First-principles data

r2SCAN predicts that V_O near the a-La2O3/a-SiO2 interface (a-SiO2 side, 1.6 Å from interface 1, site with 2 Si nearest neighbors) (remark: one site in one model; a metastable level in HSE06; the defect moves or rebonds away from this site; a nearby site is lower; a lower state of another sort isn't counted; not converged with the cell's size; the same calculation in HSE06 missed its lab check) has a thermodynamic transition level ε(+2/+1) relative to the valence band maximum of amorphous La2O3 of 3.70 eV.